ordered Cs0.5Rb0.5O4Br0.5Cl0.5 (space group R3m)
functional: DFT (PBEsol)
cell volume per atom: 19 Å³ per atom

Co2LaP (space group Cmmm)
functional: MACE-MPA-0 (machine-learned potential)
G_Hill: 52.10 GPa
E_VRH: 136.0 GPa
Poisson's ratio (Voigt–Reuss–Hill average): 0.305
vL (polycrystal): 4.991 km s⁻¹
S-wave velocity of the polycrystalline material: 2.644 km s⁻¹
Debye characteristic temperature from elastic data: 348.9 K